Al1 O3 Si1 (space group P-31m, no. 162) by DFT (PBEsol) (remark: without LO-TO splitting) -> highest zone-center phonon frequency 906 cm⁻¹
K2HfCl4Br2 (space group I4/m), on the lattice of Rb2HfCl4Br2 by DFT (PBEsol) (remark: without LO-TO splitting) -> highest zone-center phonon frequency 305 cm⁻¹
ordered NaMg0.5Hg0.5F3 (space group R3, no. 146), ε_[1-100] = -0.5%, uniaxial by DFT (r2SCAN) (remark: without LO-TO splitting) -> highest zone-center phonon frequency 460 cm⁻¹
Rh1 Ta1 (space group Cmcm, no. 63) by DFT (PBEsol) (remark: without LO-TO splitting) -> highest zone-center phonon frequency 227 cm⁻¹